Simulation summary

Crystal  System  Functional  Remark  Result
OH-terminated amorphous TiO2 (4.1 OH nm⁻²)  tetrakis(dimethylamido)hafnium adsorbed on a full inhibitor layer of 3-hexyne (bound by hexyne + H* → C6H11*; 2.7 per nm²), less one molecule per cell,, 1.46 nm² supercell  transition-state theory on HSE06-D3(BJ)//r2SCAN+rVV10  not checked against measurements; it binds more strongly between the inhibitors; one patch of a glass that a learned potential made; rates may be too high at low temperature; with estimated vibrations  molecular desorption activation energy from the local Arrhenius slope at 250 °C 0.82 eV; log10 of the molecular desorption rate constant in s⁻¹ at 150 °C 9.3; log10 of the molecular desorption rate constant in s⁻¹ at 250 °C 11.2; log10 of the molecular desorption rate constant in s⁻¹ at 350 °C 12.5
clean Ru(0001)  HfCl4 adsorbed on a full inhibitor layer of 1,3-dimethylimidazol-2-ylidene (bound by IMe → C5H7N2* + ½ H2; 3.8 per nm²), less one molecule per cell,, 1.57 nm² supercell  transition-state theory on r2SCAN+rVV10  not checked against measurements; with estimated vibrations  molecular desorption activation energy from the local Arrhenius slope at 250 °C 1.52 eV; log10(A_des / s⁻¹) for molecular desorption at 250 °C 17.6; log10 of the molecular desorption rate constant in s⁻¹ at 150 °C -0.6; log10 of the molecular desorption rate constant in s⁻¹ at 250 °C 2.9; log10 of the molecular desorption rate constant in s⁻¹ at 350 °C 5.3
OH-terminated amorphous HfO2 (6.7 OH nm⁻²)  MoF6 adsorbed, 1.19 nm² supercell  transition-state theory on HSE06-D3(BJ)//r2SCAN+rVV10  not checked against measurements; includes a rearrangement of the surface; one patch of a glass that a learned potential made  molecular desorption activation energy from the local Arrhenius slope at 250 °C 2.36 eV; log10 of the molecular desorption rate constant in s⁻¹ at 150 °C -10.7; log10 of the molecular desorption rate constant in s⁻¹ at 250 °C -5.3; log10 of the molecular desorption rate constant in s⁻¹ at 350 °C -1.7; log10 of the molecular desorption rate constant in s⁻¹ at 450 °C 1.0
amorphous SiO2 with 4.1 OH per nm²  butyltrihydroxysilane adsorbed, 1.45 nm² cell  transition-state theory on ωB97M-V//r2SCAN+rVV10  not checked against measurements; one patch of a glass that a learned potential made; the slab has a lower form  molecular desorption activation energy from the local Arrhenius slope at 250 °C 1.27 eV; log10 of the molecular desorption rate constant in s⁻¹ at 150 °C 5.1; log10 of the molecular desorption rate constant in s⁻¹ at 250 °C 8.0; log10 of the molecular desorption rate constant in s⁻¹ at 350 °C 10.0; log10 of the molecular desorption rate constant in s⁻¹ at 450 °C 11.4
amorphous Si3N4 with 4.3 NH2 and 4.3 NH per nm²  tricarbonyl(cycloheptatriene)molybdenum adsorbed, 1.16 nm² cell  transition-state theory on HSE06-D3(BJ)//r2SCAN+rVV10  not checked against measurements; one patch of a glass that a learned potential made; the slab has a lower form  molecular desorption activation energy from the local Arrhenius slope at 250 °C 0.92 eV; log10 of the molecular desorption rate constant in s⁻¹ at 150 °C 6.8; log10 of the molecular desorption rate constant in s⁻¹ at 250 °C 9.0; log10 of the molecular desorption rate constant in s⁻¹ at 350 °C 10.4; log10 of the molecular desorption rate constant in s⁻¹ at 450 °C 11.3
amorphous Si2N2O with surface coverages of 1.7 nm⁻² for NH2, 3.4 nm⁻² for OH and 3.4 nm⁻² for NH  butanethiol adsorbed, 1.18 nm² supercell  transition-state theory on ωB97M-V//r2SCAN+rVV10  not checked against measurements; one patch of a glass that a learned potential made; the slab has a lower form  molecular desorption activation energy from the local Arrhenius slope at 250 °C 0.62 eV; log10 of the molecular desorption rate constant in s⁻¹ at 150 °C 9.6; log10 of the molecular desorption rate constant in s⁻¹ at 250 °C 11.1; log10 of the molecular desorption rate constant in s⁻¹ at 350 °C 12.0; log10 of the molecular desorption rate constant in s⁻¹ at 450 °C 12.7
amorphous Al2O3 (7.2 OH per nm²) with Ru(tmm)(CO)3 chemisorbed as O-Ru(CO)3(tmm·H)* via H transfer from O-H* to the tmm ligand  H2 adsorbed, 1.11 nm² supercell  transition-state theory on ωB97M-V//r2SCAN+rVV10  not checked against measurements; one patch of a glass that a learned potential made; the precursor's own reaction is doubtful; the slab has a lower form  molecular desorption activation energy from the local Arrhenius slope at 250 °C 0.03 eV; log10 of the molecular desorption rate constant in s⁻¹ at 150 °C 12.6; log10 of the molecular desorption rate constant in s⁻¹ at 250 °C 12.7; log10 of the molecular desorption rate constant in s⁻¹ at 350 °C 12.8; log10 of the molecular desorption rate constant in s⁻¹ at 450 °C 12.8
GaN(0001) with every outermost Ga atom capped, 75% by OH and 25% by H2O  aniline adsorbed, 1.05 nm² supercell  transition-state theory on ωB97M-V//r2SCAN+rVV10  not checked against measurements; the polar slab has an unscreened field; the slab has a lower form  molecular desorption activation energy from the local Arrhenius slope at 250 °C 0.62 eV; log10 of the molecular desorption rate constant in s⁻¹ at 150 °C 10.1; log10 of the molecular desorption rate constant in s⁻¹ at 250 °C 11.5; log10 of the molecular desorption rate constant in s⁻¹ at 350 °C 12.5; log10 of the molecular desorption rate constant in s⁻¹ at 450 °C 13.1
bare Cu(111)  MoO2Cl2 adsorbed on a full inhibitor layer of 3-hexyne (bound by hexyne → C6H9* + ½ H2; 2.7 per nm²), less one molecule per cell,, 1.48 nm² cell  transition-state theory on optB88-vdW//r2SCAN+rVV10  not checked against measurements; with estimated vibrations  molecular desorption activation energy from the local Arrhenius slope at 400 °C 1.26 eV; log10 of the molecular desorption rate constant in s⁻¹ at 250 °C 5.2; log10 of the molecular desorption rate constant in s⁻¹ at 400 °C 8.0; log10 of the molecular desorption rate constant in s⁻¹ at 550 °C 9.7
bare W(110)  bis(cyclopentadienyl)dimethylhafnium adsorbed on a full inhibitor layer of butanethiol (bound by BuSH → C4H9* + S* + ½ H2; 2.7 per nm²), 1.48 nm² cell  transition-state theory on r2SCAN+rVV10  not checked against measurements; with estimated vibrations  molecular desorption activation energy from the local Arrhenius slope at 250 °C 0.66 eV; log10(A_des / s⁻¹) for molecular desorption at 250 °C 17.8; log10 of the molecular desorption rate constant in s⁻¹ at 150 °C 9.9; log10 of the molecular desorption rate constant in s⁻¹ at 250 °C 11.4; log10 of the molecular desorption rate constant in s⁻¹ at 350 °C 12.4
bare TiN(100)  trichloro(cyclopentadienyl)hafnium adsorbed, 1.16 nm² cell  transition-state theory on r2SCAN+rVV10  not checked against measurements  molecular desorption activation energy from the local Arrhenius slope at 250 °C 2.53 eV; log10(A_des / s⁻¹) for molecular desorption at 250 °C 19.5; log10 of the molecular desorption rate constant in s⁻¹ at 150 °C -10.7; log10 of the molecular desorption rate constant in s⁻¹ at 250 °C -4.9; log10 of the molecular desorption rate constant in s⁻¹ at 350 °C -1.0; log10 of the molecular desorption rate constant in s⁻¹ at 450 °C 1.8
Mo native oxide, modeled as a-MoO3 with 4.1 OH/nm²  bis(acetylacetonato)dicarbonylruthenium adsorbed, 1.46 nm² supercell  transition-state theory on r2SCAN+rVV10  not checked against measurements; one patch of a glass that a learned potential made  molecular desorption activation energy from the local Arrhenius slope at 250 °C 1.16 eV; log10(A_des / s⁻¹) for molecular desorption at 250 °C 19.8; log10 of the molecular desorption rate constant in s⁻¹ at 150 °C 5.9; log10 of the molecular desorption rate constant in s⁻¹ at 250 °C 8.6; log10 of the molecular desorption rate constant in s⁻¹ at 350 °C 10.4; log10 of the molecular desorption rate constant in s⁻¹ at 450 °C 11.7
bare Pt(111)  MoO2Cl2 adsorbed on a full inhibitor layer of bis(dimethylamino)dimethylsilane (bound by SiMe2(NMe2)2 → SiC6H17N2* + ½ H2; 1.2 per nm²), less one molecule per cell,, 1.67 nm² cell  transition-state theory on rev-vdW-DF2//r2SCAN+rVV10  not checked against measurements; with estimated vibrations  molecular desorption activation energy from the local Arrhenius slope at 400 °C 1.01 eV; log10 of the molecular desorption rate constant in s⁻¹ at 250 °C 7.6; log10 of the molecular desorption rate constant in s⁻¹ at 400 °C 9.8; log10 of the molecular desorption rate constant in s⁻¹ at 550 °C 11.2
clean Mo(110)  MoOCl4 adsorbed on a full inhibitor layer of (dimethylamino)trimethylsilane (bound by SiMe3(NMe2) → SiC5H14N* + ½ H2; 2.0 per nm²), less one molecule per cell,, 1.54 nm² supercell  transition-state theory on rev-vdW-DF2//r2SCAN+rVV10  not checked against measurements; with estimated vibrations  molecular desorption activation energy from the local Arrhenius slope at 400 °C 6.43 eV; log10 of the molecular desorption rate constant in s⁻¹ at 250 °C -44.4; log10 of the molecular desorption rate constant in s⁻¹ at 400 °C -30.6; log10 of the molecular desorption rate constant in s⁻¹ at 550 °C -21.8
hydroxylated m-ZrO2(-111) with 4.5 bridging OH/nm²  trichloro(cyclopentadienyl)hafnium adsorbed, 1.33 nm² supercell  transition-state theory on HSE06-D3(BJ)//r2SCAN+rVV10  not checked against measurements; includes a rearrangement of the surface  molecular desorption activation energy from the local Arrhenius slope at 250 °C 3.21 eV; log10 of the molecular desorption rate constant in s⁻¹ at 150 °C -19.3; log10 of the molecular desorption rate constant in s⁻¹ at 250 °C -12.0; log10 of the molecular desorption rate constant in s⁻¹ at 350 °C -7.0; log10 of the molecular desorption rate constant in s⁻¹ at 450 °C -3.5